Computed values

At the r2SCAN level, cubic ordered AlSb0.75As0.25 [Pm-3m, cubic] (remark: doubtful: the cell and its end members may not have kept one structure) shows an energy of mixing from AlAs and AlSb in the Fm-3m structure of 48.61 meV/atom.
At the PET-OMat-S (machine-learned potential) level, Al2SbAs [P4/mmm] (remark: doubtful: the cell and its end members may not have kept one structure) shows an energy of mixing from AlAs and AlSb in the Fm-3m structure of 60.59 meV/atom.